* 4H-SiC in P63mc, Cr on Si's site, 4H polytype, hexagonal (h) Si site, neutral, 2 unpaired electrons: r2SCAN + T-matrix (remark: not checked against measurements; leaves out scattering by the defect's spin or reorientation) frequency of the lowest phonon-scattering resonance, sharp or broad, determined from scattering phase shifts 7.1 THz